crystal; symmetry; system; method; remark; result
NiSn4; P3_121, no. 152; on the lattice of IrSn4; DFT-PBEsol; -; "density of electronic states g(E) within roughly 0.4 eV on either side of the Fermi level 0.451 states/eV per atom; GH 24.90 GPa; VRH-averaged elastic modulus E 65.99 GPa; c11 92.33 GPa; c12 47.63 GPa; c13 43.98 GPa"
L10-ordered MnGa; -; +1% uniaxial strain along [110]; DFT-PBEsol; not the ground state; "density of electronic states g(E) within roughly 0.4 eV on either side of the Fermi level 1.295 states/eV per atom; maximum local spin moment 2.172 Bohr magnetons; E(ε) − E(0) -4.975 meV atom⁻¹; σ_uniaxial (tensile > 0) -1.527 GPa"
Co6NiSn2Si2; P3m1, no. 156; -; mBEEF; -; "density of electronic states g(E) within roughly 0.4 eV on either side of the Fermi level 0.595 states/eV per atom; spin polarization near the Fermi level -22.62 %; maximum local spin moment 1.684 Bohr magnetons"
PuB2C; R-3m, no. 166; +1.5% biaxial strain in the (10-10) plane; DFT-PBEsol; -; "density of electronic states g(E) within roughly 0.4 eV on either side of the Fermi level 1.337 states/eV per atom; spin polarization near the Fermi level 81.03 %; maximum local spin moment 4.322 Bohr magnetons; E(ε) − E(0) 5.702 meV atom⁻¹; ⟨σ∥⟩ (tension positive) 5.421 GPa"
Hf4CB; I41md; on the lattice of Hf4CN; DFT (LDA); -; density of electronic states g(E) within roughly 0.4 eV on either side of the Fermi level 0.746 states/eV per atom
HfPdFeGa; I-4m2, no. 119; +3.6% shear strain between [001] and [110]; DFT-PBEsol; -; "density of electronic states g(E) within roughly 0.4 eV on either side of the Fermi level 0.587 states/eV per atom; maximum local spin moment 1.367 Bohr magnetons; E(ε) − E(0) 4.538 meV atom⁻¹; shearing stress (τ) 2.733 GPa"
In2SnGeGa2S6; Amm2, no. 38; -; DFT-r2SCAN; -; density of electronic states g(E) within roughly 0.4 eV on either side of the Fermi level 0.333 states/eV per atom
CrTe3Se8; P-3m1; -; TM; -; "density of electronic states g(E) within roughly 0.4 eV on either side of the Fermi level 0.377 states/eV per atom; spin polarization near the Fermi level 42.19 %; maximum local spin moment 2.719 Bohr magnetons"
CaCoIn; Pnma, no. 62; at 1 GPa; r2SCAN+SOC; -; density of electronic states g(E) within roughly 0.4 eV on either side of the Fermi level 0.960 states/eV per atom
V3MoC4; P4/mmm, no. 123; -; DFT-HSE06; -; density of electronic states g(E) within roughly 0.4 eV on either side of the Fermi level 0.428 states/eV per atom
Sn3Bi6SbAs2; C2/m; -; DFT (LDA); -; density of electronic states g(E) within roughly 0.4 eV on either side of the Fermi level 0.553 states/eV per atom
Zr2TiV6Mn3; Immm, no. 71; +0.5% uniaxial strain along [001]; HSEsol; -; density of electronic states g(E) within roughly 0.4 eV on either side of the Fermi level 0.741 states/eV per atom
Ni2F5; C2/c; -; DFT-PBEsol; -; "density of electronic states g(E) within roughly 0.4 eV on either side of the Fermi level 0.535 states/eV per atom; spin polarization near the Fermi level 13.16 %; maximum local spin moment 1.230 Bohr magnetons"
Cu2ZnGaTe4; Ama2, no. 40; -; DFT (LDA); -; density of electronic states g(E) within roughly 0.4 eV on either side of the Fermi level 0.332 states/eV per atom
InAl5N5Sb; Cm, no. 8; -; DFT-PBEsol; -; density of electronic states g(E) within roughly 0.4 eV on either side of the Fermi level 0.129 states/eV per atom
MgMnCoPt; P-42m, no. 111; +2% biaxial strain in the (100) plane, other dimensions held; DFT-PBEsol; -; "density of electronic states g(E) within roughly 0.4 eV on either side of the Fermi level 0.897 states/eV per atom; spin polarization near the Fermi level 4.90 %; maximum local spin moment 3.231 Bohr magnetons; E(ε) − E(0) 10.75 meV atom⁻¹; ⟨σ∥⟩ (tension positive) 5.804 GPa"
MnFe4Pt3Co4; Pmmm; -; DFT-PBEsol; doubtful: it relaxed to a cell whose proportions differ from the given one's by over 8%; "density of electronic states g(E) within roughly 0.4 eV on either side of the Fermi level 1.087 states/eV per atom; spin polarization near the Fermi level -19.11 %; GH 95.89 GPa; VRH-averaged elastic modulus E 249.1 GPa; maximum local spin moment 3.179 Bohr magnetons; Poisson's ratio (Hill) 0.299"
Sn3Si3C4Ge2; P3m1; at 1 GPa; DFT-PBEsol; -; density of electronic states g(E) within roughly 0.4 eV on either side of the Fermi level 0.146 states/eV per atom
Pd6CuAuIn2; P-1; +0.8% biaxial strain in the (001) plane; DFT-r2SCAN; -; "density of electronic states g(E) within roughly 0.4 eV on either side of the Fermi level 0.382 states/eV per atom; E(ε) − E(0) 1.663 meV atom⁻¹; ⟨σ∥⟩ (tension positive) 2.020 GPa"
NbSi2C3; P3m1, no. 156; at 6 GPa; DFT-r2SCAN; -; density of electronic states g(E) within roughly 0.4 eV on either side of the Fermi level 0.203 states/eV per atom
Zr4S2Se5Te; P3m1, no. 156; -1.5% biaxial strain in the (0001) plane, other dimensions held; HSE06+D3(BJ); -; density of electronic states g(E) within roughly 0.4 eV on either side of the Fermi level 0.152 states/eV per atom
Au5Ni4; C2/m, no. 12; spins ferromagnetic; DFT-PBEsol; -; "density of electronic states g(E) within roughly 0.4 eV on either side of the Fermi level 1.400 states/eV per atom; maximum local spin moment 0.291 Bohr magnetons"
ordered ScTe0.75Se0.25; Fm-3m, no. 225; -; WC; -; density of electronic states g(E) within roughly 0.4 eV on either side of the Fermi level 0.772 states/eV per atom
AgCuAuI2Br2; Aem2, no. 39; -; DFT (LDA); -; density of electronic states g(E) within roughly 0.4 eV on either side of the Fermi level 0.825 states/eV per atom
Cu2InSeS2; Cc; -; DFT-PBEsol; -; density of electronic states g(E) within roughly 0.4 eV on either side of the Fermi level 0.453 states/eV per atom
C14H12N2Se4; P-1, no. 2; -; DFT-r2SCAN; -; density of electronic states g(E) within roughly 0.4 eV on either side of the Fermi level 0.091 states/eV per atom
CoPt4Fe3; I4/mmm, no. 139; -; DFT-r2SCAN; not the ground state; "density of electronic states g(E) within roughly 0.4 eV on either side of the Fermi level 0.579 states/eV per atom; spin polarization near the Fermi level -35.45 %; GH 89.17 GPa; VRH-averaged elastic modulus E 235.1 GPa; maximum zone-centre phonon frequency ω_max of the modelled cell 264.4 cm-1; maximum local spin moment 3.415 Bohr magnetons"
NbMoTe4; P-3m1, no. 164; -; DFT-PBEsol; -; density of electronic states g(E) within roughly 0.4 eV on either side of the Fermi level 0.474 states/eV per atom
Mn3Pt5; P2/m, no. 10; -; DFT-r2SCAN; -; "density of electronic states g(E) within roughly 0.4 eV on either side of the Fermi level 0.514 states/eV per atom; maximum local spin moment 3.969 Bohr magnetons"
TiRh4Zn2Ge; I4mm, no. 107; -; HISS; -; density of electronic states g(E) within roughly 0.4 eV on either side of the Fermi level 0.198 states/eV per atom
MoCd12; Im-3, no. 204; -; DFT-r2SCAN; -; density of electronic states g(E) within roughly 0.4 eV on either side of the Fermi level 0.404 states/eV per atom
Ru6Al4SiGe; C2/m, no. 12; -; WC; -; density of electronic states g(E) within roughly 0.4 eV on either side of the Fermi level 0.569 states/eV per atom